Calculated properties

MFM capacitor at V = 0 (film: Pca21 Hf0.5Zr0.5O2 (001), both electrodes: Mo (110)), 8 cation planes thick, ordered alloy, bcc Mo strained to fit the film, abrupt single-domain model, polarization counted from cubic fluorite, with Y in place of all the outermost cations and 1/2 O removed for each outermost cation at its top interface, polarized away from the top interface / RPBE on r²SCAN+rVV10 geometries (remark: not checked against measurements) / electron barrier shift ΔΦe at the upper interface (nonstoichiometric minus stoichiometric): 1.35 eV
a-In–Ga–Zn–O with cation ratio In:Ga:Zn = 1:3:6, In atom (bonded to 5 O at 2.08 to 2.19 Å), defect-free, quenched sample 2 / HSE06 on r²SCAN geometries (remark: such values missed their lab check, which had only other elements; a learned potential made the glass) / ¹¹⁵In NQCC (C_Q): 162 MHz
B-substituted 3C-SiC (F-43m, 0.926% of the C sublattice, dopant concentration 4.5×10²⁰ cm⁻³), periodic array of neutral dopants, at the undoped r2SCAN lattice, no spin-orbit coupling / TASK on r²SCAN geometries (remark: not checked against measurements; its carriers are neither clearly free nor bound; the valence band edge is ill-defined) / energy of the lowest minority-spin VBM-derived level relative to the undoped VBM: -0.129 eV / spectral weight of the lowest-energy component of the split valence band maximum in the minority-spin channel: 50 % / energy shift on doping of the second-lowest component of the split valence band maximum in the minority-spin channel: 0.246 eV / share of the valence-band-edge spectral weight in its second-lowest split component (minority spin): 48 %
MFM capacitor at 0 V (ferroelectric: Pca21 HfO2 (001), both electrodes: Si-terminated WSi2 (001)), 8 cation planes thick, tetragonal WSi2 strained to fit the film, abrupt single-domain model, polarization counted from cubic fluorite, planes counted from the interface that the polarization points away from / r²SCAN+rVV10 (remark: not checked against measurements) / average cation charge from Bader analysis in cation layer 1: 2.54 e / average cation charge from Bader analysis in cation layer 2: 2.66 e / average cation charge from Bader analysis in cation layer 3: 2.66 e / average cation charge from Bader analysis in cation layer 4: 2.66 e / average cation charge from Bader analysis in cation layer 5: 2.66 e / average cation charge from Bader analysis in cation layer 6: 2.66 e
InGaZnO4 (amorphous, low density, 5.53 g/cm³), Zn atom (neighbours O at 1.94, 1.99 and 2.02 Å; H at 1.65 Å; nearest metal Zn at 2.92 Å; 1.65 Å from the defect) at interstitial H (charge -1; as H on metal; nearest metals Zn at 1.7 Å, Zn at 1.7 Å, Ga at 3.3 Å, Zn at 3.5 Å and In at 3.7 Å) / LAK on r²SCAN geometries (remark: such values missed their lab check; a learned potential made the glass; usually not the lowest form at this charge) / ⁶⁷Zn quadrupole coupling C_Q (eQV_zz/h): -10.8 MHz / asymmetry parameter η of the electric field gradient tensor: 0.61
*CH3 → *CH2 + *H over Ru(10-11) / harmonic transition-state theory on RPBE//rev-vdW-DF2 / lg(k_fwd/s⁻¹) at 200 °C: 9.0 / lg(k_fwd/s⁻¹) at 300 °C: 9.7 / lg(k_fwd/s⁻¹) at 400 °C: 10.2 / 300 °C reverse rate constant per site at unit coverages, log10(k/s⁻¹): 6.9
Al in place of one Si atom 5.1 Å below the Si-terminated C49-TiSi2(021) surface, axes a < c < b / rev-vdW-DF2 (remark: this method missed its lab check on pure metals; the real surface would probably be partly covered by its own adatoms) / ΔE_sub (Al from Al(s), Si to Si(s)): 0.16 eV
hydroxylated wurtzite ZnO(0001), with 5.6 bridging OH per nm², C atom (in C5H7O2; bonded to O and 2 C; one of 2 alike) of reacted acetylacetone (enol) (split into C5H7O2 (on Zn) and H (on O)), coverage 0.92 per nm² / r²SCAN ΔSCF on r²SCAN+rVV10 geometries (remark: not checked against measurements; the slab has an unscreened polarization field; other products may be lower; less sure, as electrons probably drifted into a level that the hole pulls down) / C 1s core-level binding energy shift ΔEB referenced to C bonded to O and 2 C in the free Hacac molecule (1.25, 1.43 and 1.50 Å from its heavy neighbors): -2.44 eV / final-state (screening) part of the C 1s shift (relative to C bonded to O and 2 C in gaseous Hacac, 1.25, 1.43 and 1.50 Å from its heavy neighbours): -1.69 eV
AlCl2/RhAl(110) with mixed Al/Rh termination / RPBE//rev-vdW-DF2 (remark: the same calculation in rev-vdW-DF2 missed its lab check) / formation energy w.r.t. Al(s) + HCl(g) + H2(g): -3.16 eV
gaseous CHF2CF2CH2F, name: 1,1,2,2,3-pentafluoropropane / CCSD(T)//ωB97X-D3(BJ) (remark: not checked against measurements; the ion is at best metastable) / EA (adiabatic, anion made up of loosely associated fragments): 0.01 eV
Cl-covered Si(001)-2×1, reaction H2(g) + Cl* → H* + HCl(g) (exchange with a surface group; the two bonds swap partners) at a surface Ge atom next to Si, 2.36 nm² cell / RPBE//r²SCAN+rVV10 (remark: not checked against measurements) / adsorption energy before reaction (negative if bound): 0.01 eV
alpha-quartz SiO2 (space group #154), Hf_{Si}–V_{O} center, net spin 1 μB at charge +1 and 0 μB at charge 0 / HISS (remark: one charge is never the lowest (negative U); such values missed their lab check) / classical (Franck-Condon) emission energy for radiative electron capture at charge +1: 4.05 eV / vertical defect-to-conduction-band transition energy, initial charge 0: 7.28 eV / classical (Franck-Condon) emission energy for radiative hole capture at charge 0: 1.69 eV / vertical photoionization energy for hole emission from charge state +1: 4.92 eV
half-monolayer (2×1) phase of O in triply coordinated sites on Mo(110), N atom (bonded to O and N, and to 2 Mo of the surface) of intact adsorbed N2O, coverage 0.89 per nm² / r²SCAN+rVV10 (remark: at best metastable, as a reacted form is lower) / N–O bond length: 1.31 Å / N-N bond distance: 1.33 Å / length of the shortest bond from nitrogen to surface molybdenum: 2.05 Å / distance from N to the farthest surface Mo atom bonded to it: 2.30 Å / height h above the top non-H atom of the adsorbate-free slab: 0.4 Å
Ge-substituted 4H-SiC (P63mc, dopant concentration 3.8×10²⁰ cm⁻³, 0.781% of C positions), periodic array of neutral dopants, site beside 4 Si (quasi-cubic), at the undoped r2SCAN lattice, site symmetry 3m, no spin-orbit coupling / TASK on r²SCAN geometries (remark: not checked against measurements; another form is close in energy, and other methods may prefer it) / electron–dopant coupling strength (RMS matrix element × cell volume, Δk = 1.18 Å⁻¹, 0.00 eV from the CB edge): 15 eV Å³
gaseous AlMe2(OCH2CF3), name: dimethyl(2,2,2-trifluoroethoxo)aluminium / r²SCAN-D4//ωB97X-D3(BJ) (remark: not checked against measurements) / vertical IP: 9.49 eV / adiabatic ionization energy (rearranged cation): 8.53 eV / electron affinity E(optimized neutral) − E(optimized anion): 0.36 eV / first VDE of the corresponding monoanion: 1.26 eV
aqueous-phase Si–H hydrolysis of Si(OH)3-H by H2O, 3 further explicit waters, in pure water, associative path / ωB97M-V/SMD//B3LYP-D4 (remark: this method missed its lab check) / gas-phase electronic term ΔE‡_gas of the Gibbs energy of activation at 25 °C: 43.2 kJ mol⁻¹ / continuum solvation correction ΔΔG_solv to the free-energy barrier at 25 °C: 14.8 kJ mol⁻¹ / contribution of the zero-point energy change to the free energy of activation at 25 °C: 3.1 kJ mol⁻¹ / thermal enthalpy part of the Gibbs energy barrier at 25 °C: -4.3 kJ mol⁻¹ / entropy term (-TΔS) of the free energy barrier at 25 °C: 49.1 kJ mol⁻¹